Formula & Symmetry & Theory & Remark & B/G & Longitudinal sound velocity v$_{L}$ [km/s] & Transverse elastic wave velocity v$_{t}$ [km/s] & Debye-averaged speed of sound [km/s] & Debye temperature [K] & κ$_{min}$ [W/(m·K)] \\
\hline
ZrPd5 & C2/m & r2SCAN & metallic, and in good metals electrons carry most of the heat & 2.73 & 4.96 & 2.46 & 2.76 & 328 & 0.88 \\
Cu$_{3}$YSi$_{2}$ & C2/m & r2SCAN & metallic, and in good metals electrons carry most of the heat & 2.04 & 5.78 & 3.15 & 3.51 & 423 & 1.1 \\
SnRuS & P21/c & r2SCAN & metallic, and in good metals electrons carry most of the heat & 2.33 & 5.12 & 2.68 & 2.99 & 335 & 0.82 \\
Nb$_{4}$FeS$_{8}$ & P6$_{3}$/mmc & r2SCAN & metallic, and in good metals electrons carry most of the heat & 1.41 & 5.72 & 3.46 & 3.82 & 433 & 1.0 \\
Au$_{9}$Zr & C2/m & r2SCAN & metallic, and in good metals electrons carry most of the heat & 5.36 & 3.32 & 1.28 & 1.45 & 166 & 0.48 \\
Ga$_{2}$Pd$_{8}$P & P4/mmm & r2SCAN & metallic, and in good metals electrons carry most of the heat & 2.97 & 4.97 & 2.40 & 2.69 & 327 & 0.90 \\
Ir$_{3}$Rh$_{2}$Nb$_{3}$ & Pmmm & r2SCAN & metallic, and in good metals electrons carry most of the heat & 2.17 & 5.58 & 2.98 & 3.33 & 399 & 1.0 \\
Cr4RuPt & F-43m & r2SCAN & metallic, and in good metals electrons carry most of the heat & 2.07 & 6.39 & 3.46 & 3.86 & 499 & 1.4 \\
Pb$_{2}$TmSbO$_{6}$ & C2/c & r2SCAN & - & 1.94 & 4.79 & 2.65 & 2.95 & 363 & 0.96 \\
GaY$_{3}$S$_{6}$ & Cmc2$_{1}$ & r2SCAN & - & 2.13 & 5.43 & 2.92 & 3.26 & 341 & 0.78 \\
InFeCaO$_{4}$ & Cmcm & r2SCAN+U & - & 3.52 & 5.63 & 2.55 & 2.88 & 355 & 1.0 \\
MoO2(TeO3) & P21/c & r2SCAN+rVV10 & - & 2.67 & 3.31 & 1.65 & 1.86 & 232 & 0.65 \\